First-principles data

ωB97M-V//ωB97X-D3(BJ) predicts that the gas-phase dissociation CF3COMe⁺ → CH3C(O)CF2⁺ + F (parent molecule: 1,1,1-trifluoroacetone) (remark: not checked against measurements) has a dissociation energy at 0 K of 3.16 eV.

B3LYP-D4/C-PCM with no outer waters gives aqueous [Zr(NO2)(OH)3(H2O)2] (distorted octahedral, singlet, ligand bound by 1 O; ligand, in any protonation state: nitrite) a length of the O–H bond to the most positive H atom of 0.971 angstrom, a zero point energy EZP of 247.0 kJ mol⁻¹ and a coordination number of zirconium of 6.

r²SCAN predicts that AlPdCa [Pbcm, No. 57] (at the r2SCAN equilibrium geometry, lattice constants ordered c < a < b) has a ballistic conductance per unit area across the (111) plane of 0.343 ×10¹⁵ S/m².

r2SCAN+rVV10 predicts that CH4 adsorbed on bare rutile TiO2(110) (coverage 0.87 per nm², intact) has a surface deformation energy of 0.02 eV, an adsorbate contribution to the deformation energy of 0.02 eV, an interaction energy of adsorbate and substrate frozen in their adsorbed geometries of -0.34 eV, an Ec^nl contribution to E_ads of -0.15 eV, a ΔZPE_ads of 0.04 eV and a top harmonic vibrational wavenumber of the adsorbate of 3150 1/cm.

r2SCAN-D4//ωB97X-D3(BJ) predicts that the dissociation of AlH(NCO) into Al(NCO) and H in the gas phase (remark: not checked against measurements) has a 0 K bond dissociation energy of 1.82 eV.

vdW-DF2 gives Si(nPr)Cl3 adsorbed on bare θ-TaN(0001), ending in Ta (molecular adsorbate, areal density 1.12 nm⁻²) (remark: the same calculation in r2SCAN+rVV10 missed its lab check; the surface is metastable, as it has a lower form; at best metastable, as a reacted form is lower in r2SCAN+rVV10) an E_ads (negative for stable adsorption) of -0.50 eV.

ωB97M(2)//PBE0-D3(BJ) predicts that the gas-phase reaction PtI3 → PtI2 + I (remark: not checked against measurements; spin-orbit coupling is treated only roughly) has a bond dissociation enthalpy at 298 K of 136.2 kJ mol⁻¹.

r2SCAN on HSE06 geometries predicts that the hydrogen-silver pair (H(i)–Ag(Si)) in diamond cubic Si [Fd-3m, No. 227] (charge +1, spin 1/2, about C1 symmetry, nucleus: Si with 4 Si at 2.35 to 2.36 Å, 3.74 Å from the atom with the most spin) has a net spin within the atom's Voronoi cell of 0.031 electrons.

r2SCAN+rVV10 predicts that the reaction Si-H + HBr → Si-Br + H2 of one molecule with one Si-H bond in hydrogenated amorphous silicon carbonitride (SiCN:H) with 39% H (modelled as Si36N22C28H54) (at one 1.49 Å bond picked for a low product, with the attacked Si bonded to 1 H and 3 N, and the leaving H to 1 Si) (remark: the glass is a bond-switching model; other bonds change too) has a ZPE of the transition state minus that of the free gas and the empty glass of 0.01 eV.

PBE0-D3(BJ) gives the gas-phase reaction ScBr3 + H2O → ScBr2(OH) + HBr (remark: not checked against measurements) a reaction enthalpy at 298 K of 30.1 kJ mol⁻¹ and a ΔS_rxn at 298 K and 1 bar of 14 J/(mol K).

scalar-relativistic ωB97M-V gives the Sb + I system (two neutral atoms in free space) (pair energy minus the sum of the isolated-atom energies, lowest state found) (remark: not checked against measurements) a two-body interaction energy at 0.35 Å separation of 9770.0 eV, a two-body interaction energy at 0.4 Å separation of 6854.3 eV, a two-body interaction energy at 0.45 Å separation of 4957.1 eV, a two-body interaction energy at 0.5 Å separation of 3668.3 eV, a two-body interaction energy at 0.6 Å separation of 2069.0 eV and a two-body interaction energy at 0.7 Å separation of 1225.8 eV.

CCSD(T)//ωB97X-D3(BJ) gives dissociative electron attachment to gas-phase GaCl2(AsH3) yielding Cl⁻ and GaCl(AsH3) (remark: not checked against measurements) a thermodynamic threshold energy at 0 K of -1.32 eV.

PBE0-D3(BJ) predicts that the gas-phase reaction SnMe3(tBu) → SnMe3 + tBu has a bond dissociation enthalpy at 298 K of 235.5 kJ mol⁻¹ and a ΔS_rxn at 298 K and 1 bar of 200 J/(mol K).

transition-state theory on ωB97M-V//r2SCAN+rVV10 gives the reaction O-H* + HfCp2Me2 → O-Hf(C5H5)Me2* + CpH (HfCp2Me2 = bis(cyclopentadienyl)dimethylhafnium) at a full inhibitor layer of trimethoxy(propyl)silane (bound by Si(nPr)(OMe)3 + H* → SiC5H13O2* + CH4O; 2.5 per nm²) on amorphous HfO2 surface with an OH density of 6.7 nm⁻² (surface cell area 1.19 nm², p = 10 Pa) (remark: not checked against measurements; from a constrained structure, not a true saddle; one patch of a glass that a learned potential made; other bonds change too; the final products' energy is unknown; with estimated vibrations) a log10 of the site-normalised net rate (s⁻¹) at 150 °C, parallel reactions not considered of -41.9, a log10 of the site-normalised net rate (s⁻¹) at 250 °C, parallel reactions not considered of -34.4 and a log10 of the site-normalised net rate (s⁻¹) at 350 °C, parallel reactions not considered of -29.3.

rev-vdW-DF2//r2SCAN+rVV10 predicts that tetrakis(tert-butoxo)hafnium adsorbed on amorphous Al2O3 surface with an OH density of 7.2 nm⁻² (2.22 nm² of surface per supercell) (remark: not checked against measurements; includes a surface proton's move; one patch of a glass that a learned potential made; the slab has a lower form) has an adsorption energy for molecular (undissociated) adsorption, negative if favourable of -1.75 eV.

r2SCAN with spin–orbit coupling gives NiSc [Pm-3m, No. 221] (remark: not checked against measurements) a ballistic conductance per unit area across the (001) plane of 0.924 ×10¹⁵ S/m², a ballistic conductance per unit area across the (110) plane of 1.05 ×10¹⁵ S/m², a ballistic conductance per unit area across the (111) plane of 1.11 ×10¹⁵ S/m² and an average Sharvin conductance per unit area over all plane orientations of 1.04 ×10¹⁵ S/m².